Calculated properties

With RPBE//rev-vdW-DF2, we obtain for the NH2N adsorbate on an ε-TaN(10-11) slab with N termination (remark: the same calculation in rev-vdW-DF2 missed its lab check) an E_form using NH3 gas and H2 gas as references of 0.29 eV. Calculations on (CH3)3CN on the Mo/Si-terminated (110) surface of tetragonal MoSi2 with RPBE//rev-vdW-DF2 (remark: the same calculation in rev-vdW-DF2 missed its lab check) yield a formation energy (gas-phase references: CH4, NH3, H2) of 3.12 eV. With DD-PBE0, we obtain for a-Ga-Zn-O (Ga:Zn = 1:5) containing an O_i defect (site that forms a peroxide in charge state 0, with O–Zn bond lengths of 1.99 and 2.02 Å for one O and 2.05 and 2.12 Å for the other, EF at the CBM, referenced to ½O2) (remark: a learned potential made the glass; not checked against measurements, and a related check on crystals missed; a single hole may be bound too weakly; one site in one model) a defect formation energy, q = -1 of -1.02 eV. Calculations on Al(dmap) adsorbed on Al-terminated θ-CuAl2(001) (dmap: 1-dimethylamino-2-propoxide) with rev-vdW-DF2 (remark: this method missed its lab check) yield a formation energy w.r.t. Al(s) + CH4(g) + H2O(g) + NH3(g) + H2(g) of 2.37 eV. With optB88-vdW//rev-vdW-DF2, we obtain for Al(C2H5)3Br* on Al-terminated Al3Ti(110) (remark: the same calculation in rev-vdW-DF2 missed its lab check) an E_form using solid Al and HBr, CH4 and H2 gases as references of 1.52 eV. With HISS, we obtain for interstitial O near the interface of amorphous Al2O3 on amorphous InGa3Zn2O8 (6.4 Å into the amorphous InGa3Zn2O8 from interface 2, bonded to 1 O at charge +2, bonded to 1 Ga + 2 In + 1 Zn at charge -2, Fermi level at the VBM of amorphous InGa3Zn2O8, against O2 molecules) (remark: one site in one model; not checked against measurements) a formation energy (q = +2) of -2.04 eV and a formation energy (q = +1) of -0.76 eV. With HISS, we obtain for F on O's site in amorphous In-Ga-Zn oxide (In:Ga:Zn = 1:3:2) (at an O site originally bonded to Ga at 1.82 Å, Ga at 1.83 Å, Zn at 1.99 Å, Fermi level at the conduction band minimum, against ½F2 and ½O2) (remark: a learned potential made the glass; not checked against measurements; one site in one model) a defect formation energy, q = +1 of 0.53 eV. With optB88-vdW//rev-vdW-DF2, we obtain for CCN adsorbed on the Ru (0001) facet (remark: the same calculation in rev-vdW-DF2 missed its lab check) a formation energy (gas-phase references: CH4, NH3, H2) of 3.41 eV. With DD-PBE0, we obtain for Cl interstitial defect in a low-density amorphous InGaZnO4 network (5.24 g cm⁻³) (where the charge -1 state is a chloride ion with Cl bound to one Zn at 2.31 Å and another at 2.53 Å, Fermi energy at the conduction band edge, relative to half a Cl2 molecule) (remark: a learned potential made the glass; not checked against measurements; one site in one model) a defect formation energy, q = -1 of -2.37 eV. With RPBE//rev-vdW-DF2, we obtain for Ti(CH3NCH2)(ads) on TiSi(210) (Si-term., b < c < a) (remark: the same calculation in rev-vdW-DF2 missed its lab check) an E_form using solid Ti and CH4, NH3 and H2 gases as references of 2.82 eV. Calculations on Mo((CH3)3CN)2 adsorbed on Si-terminated Mo3Si(110) with rev-vdW-DF2 (remark: this method missed its lab check) yield an E_form using solid Mo and CH4, NH3 and H2 gases as references of 4.13 eV. Calculations on Ti(cyclo[CCHCHCHCH])(CH3)2Cp adsorbed on N/Ti-terminated TiN(100) with r²SCAN+rVV10//rev-vdW-DF2 (remark: the same calculation in rev-vdW-DF2 missed its lab check) yield a reaction energy of formation from solid titanium, gaseous CH4 and gaseous H2 of 11.60 eV.